Computed values

Si0.5Ge0.5(100)-(2×1), with one Cl on each dimer atom, surface Ge atom (bonded to 3 Si, and to N of the adsorbate; 2.1 Å below the adsorbate-free surface's top heavy atom) beside intact adsorbed pyridine, coverage 0.82 per nm²
functional: r²SCAN+rVV10
remark: one random arrangement of the alloy; a bond of the surface opens
minimum Ge–Si bond length: 2.40 angstrom
longest Ge–Si bond length: 2.45 angstrom
substrate–adsorbate bond distance d(Ge–N): 2.00 angstrom